Computed values

compound	symmetry	system	functional	remark	result	lab value
NiAs-type MoN	P6<sub>3</sub>/mmc	+2.25% biaxial strain parallel to (11-20)	PBEsol	-	DOS within ~0.2 eV of E<sub>F</sub> 0.510 states/eV per atom; avg. Fermi velocity v<sub>F</sub> 6.577 10⁵ m/s; E<sub>strain</sub> 23.30 meV/atom; ⟨σ<sub>∥</sub>⟩ (tension positive) 16.66 GPa	-
WTa<sub>3</sub>Si<sub>2</sub>	C2	-	PET-MAD-S 1.6 (machine-learned potential)	-	volume 16 Å^3/atom	-
Zr<sub>2</sub>TaC<sub>2</sub>Si	P3m1	-	rev-vdW-DF2	-	DOS within ~0.4 eV of E<sub>F</sub> 0.329 states/eV per atom	-
ordered Sn<sub>0.5</sub>Si<sub>1.5</sub>GeC	Pm	-	rev-vdW-DF2	-	DOS within ~0.2 eV of E<sub>F</sub> 0.267 states/eV per atom	-
ordered Zr<sub>0.5</sub>Ti<sub>0.5</sub>O<sub>2</sub>	Pmn2<sub>1</sub>	+0.8% biaxial strain parallel to (010)	rigid-ion Morse (force field)	-	volume 19 Å^3/atom	-
ordered Ga<sub>0.5</sub>Al<sub>0.5</sub>Sb	P3m1	-	PBEsol	-	volume 29 Å^3/atom	-
MgCu	Pm-3m	-	r²SCAN	-	DOS within ~0.2 eV of E<sub>F</sub> 0.276 states/eV per atom; avg. Fermi velocity v<sub>F</sub> 12.05 10⁵ m/s	-
CdAs<sub>2</sub>	I4<sub>1</sub>22	-	PBEsol	-	lattice constant a 7.944 angstrom; length of lattice vector c 4.662 angstrom; theoretical density 5.921 g cm⁻³; ⟨d<sub>NN</sub>⟩ 2.530 angstrom	a = 7.954, c = 4.678 Å (tetragonal, 300 K), density = 5.8 g/cm³ (directly measured)
ordered ZnS<sub>0.5</sub>Se<sub>0.5</sub>	P3m1	-1.5% [11-20] uniaxial strain	r²SCAN	-	volume 21 Å^3/atom	-
InGaAlSb3	Imm2	-1% biaxial strain in the (100) plane	r²SCAN	-	computed band gap 0.6 eV	-
TaYO<sub>4</sub>	P-4m2	-	PBEsol	-	lowest zone-centre optic mode frequency (negative when imaginary) -159.1 cm-1	-
Sn<sub>4</sub>As<sub>3</sub>	R-3m	-	LDA	-	computed band gap 0.0 eV	band gap = 0 eV (laitakarite type, a metal, no gap)
Fe2CoNi	P4/mmm	-	PET-OMat-S (machine-learned potential)	-	lowest zone-centre optic mode frequency (negative when imaginary) 181.9 cm-1	-
rhombohedral WS<sub>2</sub>	-	+1% [0001] uniaxial strain	GFN1-xTB (tight binding)	doubtful	electron effective mass m* 0.60 m₀	-
HfTiO4	P21/m	-	PBE0	-	computed band gap 5.9 eV	HfTiO4 (orthorhombic, Pbcn): optical gap = 3.42 eV (nanostructure, nanocrystalline sputtered film, allowed indirect transition, optical transmission)
gamma-GaSe	R3m	+1.2% biaxial strain parallel to (0001)	r²SCAN+D3(BJ)	-	lowest zone-centre optic mode frequency (negative when imaginary) 60.81 cm-1	-